* monoclinic Ga₆In₂CdZn₃Sr₃ (#5): r2SCAN (remark: doubtful) ΔH_mix relative to SrZnInGa₂ (Imm2) and SrZnCdGa₂ (Imm2) 0.124 meV/atom
* monoclinic Sc₄SbTe₄ (#12): HSE06 calculated electronic band gap 0.0 eV
* Nb2CuC (P63/mmc), Mo substituting for Nb, 1 in 16: r2SCAN+SOC mean density of states in a window of roughly ±0.4 eV centred on E_F 0.608 states/eV per atom
* rhombohedral As₃Se₂SCl₃ (#146): HSE06+D3(BJ) mean atomic volume 22 Å3/atom
* orthorhombic Pd₂MgCa₂(100) surface (#71), film 8.6 angstroms in thickness: PBEsol mean density of states in a window of roughly ±0.2 eV centred on E_F 0.511 states/eV per atom
* tetragonal Pt₃ScLa₂Si₄ (#115), neutral Sc-on-Pt antisite (ScPt) (5-fold site), supercell of 30 atoms: r2SCAN mean density of states in a window of roughly ±0.4 eV centred on E_F 0.397 states/eV per atom
* monoclinic CuNbTe₂(001) surface (#11), film 13.8 angstroms in thickness: MS-B86bl calculated electronic band gap 0.0 eV
* ordered W₀.₅Mo₀.₅S₁.₅Se₀.₅, sheet: r2SCAN+SOC (remark: doubtful) ionisation energy 5.9 eV